{"compound": "unsupported (010) nanosheet comprising 6 cationic layers of orthorhombic Pca21-HfO₂", "system": "polar axis along [001], (1×2) surface cell, no adsorbates", "method": "one-shot HSE06 on r²SCAN+rVV10 orbitals and geometries", "remark": "not checked against measurements; the k-mesh can miss a band edge", "Eea relative to the bulk conduction-band edge (mean of both sides) [eV]": 2.34}